Simulation summary

[r2SCAN molecular dynamics] adsorbate-free W(100), one impact of a neutral 8 eV He atom, incident along the normal, on a line that passes 1.86 Å from W at the top and 1.91 Å from W at the top, slab at 0 K (remark: one trajectory, not a mean): greatest depth of the He (below the host's highest atom, negative above it) = 0.70 Å, closest approach of the projectile to any W atom = 1.47 Å, greatest recoil energy of any of the slab's W atoms = 0.30 eV